First-principles data

crystal; space group; system; functional; remark; result
Co 2-atom cluster on the bare (001) face of tetragonal W2N (β-Mo2N-type); -; putative global minimum, including any reaction with the surface; DFT-PBEsol; "the same calculation in r2SCAN+rVV10 missed its lab check; it reacts with the surface, and a lower structure may well be missing; the surface is metastable, as it has a lower form"; "binding energy per atom relative to isolated adatoms (positive = bound) -0.11 eV; energy per atom above the bulk-metal reference -0.06 eV; energy released per atom on forming the adsorbed cluster from free gas-phase atoms (positive if exothermic) 5.88 eV"
transfer of an hfac ligand from adsorbed Zn(C2H5)(hfac) to the Ir(111) surface to leave adsorbed Zn(C2H5); -; hfac: hexafluoroacetylacetonate; harmonic transition-state theory on rev-vdW-DF2; this method missed its lab check on barriers; "log10 of the forward rate constant in s⁻¹ at 200 °C 9.5; log10 of the forward rate constant in s⁻¹ at 300 °C 10.2; log10 of the forward rate constant in s⁻¹ at 400 °C 10.7; log10(k_rev/s⁻¹) at 300 °C, per site at unit coverages 11.1; log10 of the reaction probability per gas-surface collision at 300 °C 0.0"
step TiHCl3* + H* → TiCl3* + H2* on the Al-terminated γ-TiAl(110) surface; -; -; harmonic transition-state theory on rev-vdW-DF2; "this method missed its lab check on barriers; the saddle is only one stage's, and another may be higher; DFT didn't follow the whole path"; "200 °C forward rate constant per site at unit coverages, log10(k/s⁻¹) -1.9; 300 °C forward rate constant per site at unit coverages, log10(k/s⁻¹) 0.8; 400 °C forward rate constant per site at unit coverages, log10(k/s⁻¹) 2.7; log10(k_rev/s⁻¹) at 300 °C, per site at unit coverages 6.1"
one Sn atom on a free-standing octahedral (1T) SnS2 monolayer missing one S atom from the upper face and a nearest S atom from the lower face; -; adatom at its adsorption site, supercell with 46 sheet atoms; r2SCAN+rVV10; -; "E_HOMO − E_vac (atom side) -5.75 eV; LUMO energy relative to the vacuum level on the atom's side -4.73 eV"
Si(110) with a monolayer of H (one on each outermost Si atom); -; etch step (*Si)(*SiH)2SiH + HBr(g) → (*Si)(*SiH)SiHBr + *SiH2 (HBr breaking the Si-Si chain bond), cell area 1.25 nm²; transition-state theory on HSE06-D3(BJ)//r2SCAN+rVV10 with a CCSD(T) cluster correction; r2SCAN+rVV10 missed its lab check on barriers; "decadic logarithm of the barrier-crossing frequency per vacant site in s⁻¹ from the gas at 1 Torr and 25 °C -26.0; decadic logarithm of the barrier-crossing frequency per vacant site in s⁻¹ from the gas at 1 Torr and 250 °C -13.5; decadic logarithm of the barrier-crossing frequency per vacant site in s⁻¹ from the gas at 1 Torr and 600 °C -6.7; log₁₀ of the surface reaction rate constant k (s⁻¹) from the adsorbed state at 25 °C -18.9"
cubic SrTiO3; -; Cl atom occupying an O lattice site; DD-RSH-CAM; "a further charge may be stable; this method missed its lab check"; "most positive stable charge 1 e; lowest value of q among the stable charge states 0.00 e"
YF3 (010); -; reaction Y* + 3 F* + 3 Sn(acac)2(g) → Y vacancy + Y(acac)3(g) + 3 SnF(acac)(g) at a top Y atom (originally bonded to 8 F), 1.66 nm² supercell; RPBE//r2SCAN+rVV10; r2SCAN+rVV10 missed its lab check on which materials etch; net reaction energy per atom removed 1.19 eV
amorphous mixed oxide of indium, gallium and zinc in the atomic proportions 2:2:1; -; "O atom (of a hydroxyl; neighbours Ga at 1.93 Å (which has 4 O), Zn at 2.05 Å (4 O), In at 2.24 Å (6 O); H at 0.980 Å; 0.98 Å from the defect) at interstitial H (charge +1; as a hydroxyl; nearest metals Ga at 2.4 Å, Zn at 2.6 Å, In at 2.7 Å, Ga at 2.8 Å and In at 2.9 Å)"; LAK on r2SCAN geometries; "such values missed their lab check; a learned potential made the glass"; "¹⁷O quadrupole coupling constant (C_Q) -5.32 MHz; asymmetry parameter of the nuclear quadrupole interaction 0.31"
gaseous SiMeCl3; -; name: trichloro(methyl)silane; ωB97M-V//ωB97X-D3(BJ); -; "Cl 3p contribution to the orbital from which the electron is removed in vertical ionisation 85 %; C 2p contribution to the orbital from which the electron is removed in vertical ionisation 12 %; √⟨r²⟩ of the orbital emptied upon vertical ionization 2.2 Å"
amorphous InZnO_x (In/Zn = 1/2); -; "O atom (bonded to 2 In and 1 Zn; 3.52 Å from the defect) at interstitial H (charge -1; as a hydroxyl; nearest metals Zn at 2.5 Å, Zn at 2.5 Å, In at 2.5 Å, Zn at 2.6 Å and Zn at 2.8 Å)"; HSE06 on r2SCAN geometries; "such values missed their lab check; a learned potential made the glass; metals trap two of the electrons, and in HSE06 such forms are almost never as stable as charge +1"; ¹⁷O quadrupole coupling constant (C_Q) 4.72 MHz
aqueous equilibrium [Hf(H2O)8]⁴⁺ + Cl⁻ ⇌ [HfCl(H2O)7]³⁺ + H2O; -; -; ωB97M-V/SMD//B3LYP-D4 with 12 explicit outer waters plus a DLPNO-CCSD(T) correction found without them; "the same calculation in ωB97M-V/SMD missed its lab check; the method's mean absolute error on like measurements is 2.3 log units"; common logarithm of the equilibrium binding constant at 25 °C -4.0
cubic Ir1 Sn2; Fm-3m, No. 225; r²SCAN geometry; LAK; -; "G/A (ballistic) across (001) 0.595 ×10¹⁵ S/m²; G/A (ballistic) across (110) 0.588 ×10¹⁵ S/m²; G/A (ballistic) across (111) 0.612 ×10¹⁵ S/m²"
amorphous mixed oxide of indium, gallium and zinc in the atomic proportions 2:3:1; -; "O atom (neighbours Ga at 2.01 Å (which has 5 O), Ga at 2.02 Å (5 O), In at 2.10 Å (4 O), In at 2.25 Å (5 O); 3.41 Å from the defect) at an O vacancy (charge +1; the missing O was bonded to 1 In, 1 Ga and 1 Zn; nearest metals Ga at 1.7 Å, Zn at 2.0 Å, In at 2.1 Å, In at 3.2 Å and Zn at 3.5 Å)"; DFT-r2SCAN; "not checked against measurements; a learned potential made the glass; this form is never the stable one in HSE06"; "A_iso(¹⁷O) -47.7 MHz; ¹⁷O hyperfine tensor eigenvalue closest to zero -38.1 MHz; principal ¹⁷O hyperfine coupling constant of intermediate magnitude -38.2 MHz; ¹⁷O HFC tensor principal value of greatest magnitude -66.7 MHz"
gas-phase ligand exchange between Ga(CH3)3 and SiCl4 to form Ga(CH3)2Cl and SiCl3CH3; -; -; transition-state theory with Eckart tunneling on ωB97M-V//ωB97X-D3(BJ); not checked against measurements; "high-pressure-limit log₁₀(reaction efficiency per collision) at 100 °C -20.6; high-pressure-limit log₁₀(reaction efficiency per collision) at 200 °C -17.5; high-pressure-limit log₁₀(reaction efficiency per collision) at 300 °C -15.4; high-pressure-limit log₁₀(reaction efficiency per collision) at 400 °C -13.9"
clean W(110) vs. a-Si3N4 bearing 4.3 NH2/nm² and 4.3 NH/nm²; -; "initial uptake of tetrakis(dimethylamido)hafnium after the inhibitor 1,3-diisopropylimidazol-2-ylidene (100 Pa; a layer with a one-molecule gap in each cell wherever it stays), precursor supplied at 10 Pa"; transition-state theory on r2SCAN+rVV10 (no better than guessing on published processes); "this method missed its lab check on sticking probabilities; first steps on ideal surfaces, not a film's selectivity; one patch of a glass that a learned potential made; the slab has a lower form; this approach missed its lab check on selectivity; uptake on W(110) may be too high"; "decadic logarithm of the uptake rate ratio r(W(110))/r(Si3N4) at 150 °C 0.8; decadic logarithm of the uptake rate ratio r(W(110))/r(Si3N4) at 250 °C 2.3; decadic logarithm of the uptake rate ratio r(W(110))/r(Si3N4) at 350 °C 3.5"
C14 Laves phase Li2Ca; P63/mmc; r2SCAN structure; PBEsol + Boltzmann transport with a constant mean free path; "the same calculation in r2SCAN missed its lab check; a component's sign depends on the scattering that is assumed"; "295 K ordinary Hall coeff. (low field, B along a, − for electrons, + for holes) 0.878 ×10⁻¹⁰ m³/C; ordinary Hall coefficient R0 in the low-field limit (T = 295 K, H ∥ c, negative for electrons) -1.60 ×10⁻¹⁰ m³/C; direction-averaged initial slope dρ_H/dB of the ordinary Hall resistivity at 295 K (negative if electron-like) 0.053 ×10⁻¹⁰ m³/C"
reaction Co(tmeda)* → Co(CH3N(CH3)CH2CHN(CH3)CH3)* + H* on Si-terminated CoSi2(111); -; tmeda: tetramethylethylenediamine; rev-vdW-DF2; "this method missed its lab check; the barrier may be too low, as DFT didn't follow the whole path"; forward activation barrier from the adsorbed reactant 0.88 eV
gaseous IrOCl⁻; -; doublet, anion of: chlorooxoiridium; ωB97X-D3(BJ); a ground state's spin is unsure; "interatomic distance d(Ir-O) 1.709 Å; interatomic distance d(Ir-Cl) 2.267 Å; Cl–Ir–O angle 157 °"
cubic CaF2; -; Mg atom occupying a Ca lattice site; r2SCAN with HSE06 band edges; "a charge may not be stable; a further charge may be stable"; lowest value of q among the stable charge states -2 e
regular Si-N bond near the interface of nitrided SiO2 on 4H-SiC(11-20); -; 0.8 Å into the 4H-SiC from interface 1, total charge 0, reaction: among the atoms of Si-N + H2O, a step that breaks Si-O and O-H and forms Si-O, Si-O and N-H; RPBE; "one path at one site in one model; a more direct path may be much lower; not checked against measurements"; "forward energy barrier 2.01 eV; energy of the transition state relative to the final state 1.38 eV"
the gas-phase reaction WF5Cl → WF4Cl + F; -; -; CCSD(T)//PBE0-D3(BJ); -; BDE at 298 K 449.8 kJ/mol
SF4 adsorbed at the bare (110) facet of NiAl; -; coverage 1.08 per nm², reacted: split into S (on Al and Ni), 2 × F (on Al and Ni) and 2 × F (on Al), 4 S-F bonds opened; vdW-DF2; "the same calculation in r2SCAN+rVV10 missed its lab check; other products may be lower"; reactive adsorption energy E_ads vs. gas-phase adsorbate (more negative = stronger binding) -9.37 eV
hexagonal Pd2 Si1; P-62m, No. 189; (10-11) facet, outer planes as cut: Pd/Pd/Si/PdSi at depths of 0.0/0.5/0.7/1.2 Å; optB88-vdW//rev-vdW-DF2; not checked against measurements; γ_surf (at mid-range chemical potentials) 1.56 J/m^2
PH3 adsorbate on the clean (100) surface of copper; -; associative (non-dissociative) adsorption at 0.99 nm⁻²; rev-vdW-DF2; -; min. d(P–Cu), adsorbate P to surface Cu 2.25 Å